Simulation summary

| compound | space group | system | functional | remark | result |
|---|---|---|---|---|---|
| ordered InTe0.375Se0.5S0.125 | P3m1, #156 | point defect V_In (q = 0) (site 4 of 8), supercell of 48 atoms | r2SCAN+D3(BJ)-ATM | doubtful | net spin moment of the cell 0.399 μB; largest spin moment on one atom 0.044 μB |
| reidite (ZrSiO4) | I4_1/a, #88 | point defect Au_Zr, x_Au = 25% | DFT (PBEsol) | - | net spin moment of the cell 1 μB; largest spin moment on one atom 0.373 μB |
| MgSiO3 post-perovskite | Cmcm, #63 | point defect Cr_Si, x_Cr = 25% | PBEsol+U | - | net spin moment of the cell 2 μB; largest spin moment on one atom 2.141 μB |
| Zn4Mg3Se7 | R3m, #160 | point defect Bi_Se (site 7 of 7), 1-in-21 replacement | TASK | - | net spin moment of the cell 1.025 μB; largest spin moment on one atom 0.382 μB |
| Al9Mn3Si | P6_3/mmc, #194 | point defect Ga_Al (13-fold site), 1-in-18 replacement | SOGGA11 | doubtful: the moment doesn't fit the electron count, so bands are partly filled on this k-mesh | net spin moment of the cell 5.033 μB; largest spin moment on one atom 1.005 μB |
| Ca3BSbO3 | P63/mmc | Ge substituting for B, 1 in 6 | PBEsol+D3(BJ) | - | net spin moment of the cell 1.002 μB; largest spin moment on one atom 0.196 μB |
| HfZr3O8 | I-42m | neutral Li interstitial, 24-atom cell | DFT-LDA | doubtful: the moment doesn't fit the electron count, so bands are partly filled on this k-mesh | net spin moment of the cell 0.796 μB; largest spin moment on one atom 0.095 μB |
| La2MoO6 | P21/c | V substituting for Mo, 1 in 4 | WC | - | net spin moment of the cell 0.999 μB; largest spin moment on one atom 0.261 μB |
| CuBC4N4 | P-43m, #215 | vanadium replacing copper, 1-in-4 replacement | hybrid DFT (HSE06) | - | net spin moment of the cell 4 μB; largest spin moment on one atom 2.621 μB |
| Ga3Mn2 | P4/m, #83 | point defect Sn_Ga (next to 8 Ga and 4 Mn), 1-in-18 replacement | DFT (PBEsol) | doubtful | net spin moment of the cell 29.27 μB |
| β-V2O5 | - | point defect K_V (9-fold site), 1-in-8 replacement | BEEF-vdW | - | net spin moment of the cell 2 μB; largest spin moment on one atom 0.776 μB |
| Co12Sc2P7 | P-6, #174 | point defect V_Sc (q = 0) (18-fold site), supercell of 42 atoms | DFT (PBEsol) | - | net spin moment of the cell 6.841 μB; largest spin moment on one atom 0.537 μB |
| BaHfAs2O8 | C2/m | Cl substituting for O (site 2 of 3), 1 in 24 | DFT (PBEsol) | - | net spin moment of the cell 1 μB; largest spin moment on one atom 0.225 μB |
| ZnTe | - | point defect Hf_Zn, 1-in-16 replacement | DFT (PBEsol) | doubtful: the moment doesn't fit the electron count, so bands are partly filled on this k-mesh | net spin moment of the cell 1.75 μB; largest spin moment on one atom 0.793 μB |
| TlNa3I4 | Cmmm, #65 | point defect Te_I (next to 5 Na and 1 Tl), x_Te = 6.25% | TASK | - | net spin moment of the cell 0.984 μB; largest spin moment on one atom 0.354 μB |
| Sn4HfS2Se8 | P3m1, #156 | point defect Fe_Sn (site 2 of 4), 1-in-12 replacement | r2SCAN+rVV10 | - | net spin moment of the cell 2 μB; largest spin moment on one atom 2.355 μB |